First-principles data

1. bare TiN(100) surface, surface N atom (bonded to 5 Ti, and to Hf of the adsorbate; 0.1 Å above the adsorbate-free surface's top heavy atom) beside the adsorbed product of the step Hf(NMe2)3* → Hf(NMe2)2* + NMe2* (earlier: Hf(NMe2)4 dissociates at its bond to NMe2), adsorbate coverage of 0.86 per nm²: PBEsol ΔSCF on r²SCAN+rVV10 geometries (remark: its lab check passed, but had no case like this; the program warned about the relaxation's electronic state; the product may have lower forms) E$_{B}$(N 1s) (E$_{F}$ = 0, calibrated to one experimental line) 397.40 eV, ΔE$_{B}$(N 1s) relative to the substrate line -0.04 eV